Simulation summary

According to LDA+U+SOC, MgGd3O [Pm-3m] (remark: not the ground state) has a calculated bandgap of 0.00 eV.

According to WC, Al2ScPd2 [C2/m, monoclinic] has a calculated bandgap of 0.00 eV.

At the GLLB-SC level, Ta2O5 [Cmmm] (at 6 GPa) shows a calculated bandgap of 4.58 eV. As measured, Ta2O5 (phase not stated) has a band gap of 4.0 eV (n-type).

According to optB86b-vdW, IrSnSe4 [C2/m, monoclinic] (-0.8% biaxial strain in the (100) plane) has a calculated bandgap of 0.00 eV.

According to DFT-HSE06, HfTa2C3 [P-3m1, trigonal] has a calculated bandgap of 0.00 eV.

According to DFT-HSE06, MgAg2SnTe4 [I-4, tetragonal] has a calculated bandgap of 1.07 eV.

At the HSE06+D3(BJ) level, Hf2ZrS2Se4 [C2/m, monoclinic] (-2% biaxial strain in the (001) plane) shows a calculated bandgap of 0.68 eV.

According to DFT-HSE06, yavapaiite-type BaHfP2O8 (-0.75% uniaxial strain along [001]) has a calculated bandgap of 6.82 eV.

At the GW (G0W0 from PBEsol) level, VFeSb [F-43m, cubic] shows a calculated bandgap of 0.50 eV.

According to DFT-r2SCAN, KInW2O8 [P-3m1, trigonal] has a calculated bandgap of 5.20 eV.

According to DFT-HSE06, Ge2N2O [Cmc2_1, orthorhombic] has a calculated bandgap of 4.43 eV.

According to DFT-HSE06, WAl5 [P6_322, hexagonal] has a calculated bandgap of 0.00 eV.